DFT-r2SCAN gives MgPdPtCu intermetallic in Pmmm a magnitude of CQ(Pd) of 103 MHz, a highest Pd NQR frequency of 27.5 MHz, an electric field gradient (EFG) Vzz at copper nuclei of 1.60 ×10²¹ V/m², an electric field gradient asymmetry η at the copper nucleus of 0.93, a magnitude of CQ(Cu) of 8.50 MHz and a highest Cu NQR frequency of 4.82 MHz.

DFT-r2SCAN gives Ca4AsNSe in I4mm a volume per atom of 23.2 A^3/atom.

DFT-r2SCAN gives CeRhIn5 intermetallic in P4/mmm a ΔEf of -0.57 eV atom⁻¹.

DFT-r2SCAN gives radium copper uranium sulfide (Ra2Cu2US5) in C2/m a me*[010] of 2.8 m_0.

DFT-HSE06 gives sodium lithium titanium oxide (NaLiTi3O7) in Fmmm a calculated smallest direct gap of 4.46 eV and a calculated energy gap including spin-orbit interaction of 4.30 eV.

DFT-r2SCAN gives the 193Ir nuclear gamma resonance (NGR) spectrum of MgNiIr2 intermetallic in C2/m an isomer shift at Ir nuclei with respect to a metallic Ir absorber of 0.44 mm/s.

DFT-r2SCAN gives Nb3CS3 in P21/m (remark: metallic, and in good metals electrons carry most of the heat) a bulk-to-shear modulus ratio of 1.47, a longitudinal wave velocity of 5.98 km s⁻¹, a transverse speed of sound of 3.57 km s⁻¹, an average speed of sound of 3.96 km s⁻¹, a Debye temperature TD of 464 K and a minimum lattice contribution to the thermal conductivity of 1.1 W/(m·K).

DFT-r2SCAN gives La4CoInSn intermetallic in Cmcm a nearest-neighbour bond length d(La–Co) of 2.53 angstrom, a nearest-neighbour bond length d(La–Sn) of 3.23 angstrom and a nearest-neighbour bond length d(La–In) of 3.25 angstrom.